First-principles data

r²SCAN+D3(BJ)-ATM gives MgBi2HfO6 (#146) (remark: without LO-TO splitting) a highest-frequency Γ mode without LO–TO splitting of 701 1/cm.
PBEsol gives Ru2Ga3 (I4/mmm) (remark: without LO-TO splitting) a highest-frequency Γ mode without LO–TO splitting of 238 1/cm.
PET-OMat-S (machine-learned potential) predicts that ordered SnS1.75Te0.25 (#160) has a formation enthalpy of -0.3 eV atom⁻¹.
vdW-DF2 gives InAl2P2Sb (P3m1) a formation enthalpy of -0.4 eV atom⁻¹.